According to GGA-PBEsol, the band of the rock of CH3 bonded to Si (the highest in wavenumber of 3 such; 3 modes per cell) at the reacting site before the step O-SiMe3* + SiH(NMe2)3 → O-SiH(NMe2)2* + SiMe3(NMe2) (earlier: SiMe3(NMe2) binds at O-H and loses NMe2 as HNMe2) on α-cristobalite SiO2(101) surface with 4.9 single silanol groups per nm² (A_cell = 1.6 nm²) (remark: not checked against measurements) has an infrared intensity (per cell, field normal to the surface) of 50 km/mol.